First-principles data

## KCuSe (P6<sub>3</sub>/mmc)
HSE results
calculated smallest direct gap: 1.31 eV

## Nb<sub>4</sub>Al (001) (I4/mmm)
r²SCAN results
surface energy γ: 2.16 J/m2

## KCrTe<sub>2</sub> (P-3m1)
GGA-PBE results
largest site-resolved magnetic moment: 3.09 μ_B
spontaneous magnetization: 0.00 T
energy gain of the FM state over the most stable alternative spin configuration: 0.0 meV per magnetic atom

## Zr<sub>5</sub>ZnSb<sub>3</sub> (P6<sub>3</sub>/mcm)
r²SCAN results
ΔH<sub>f</sub>: -0.81 eV/atom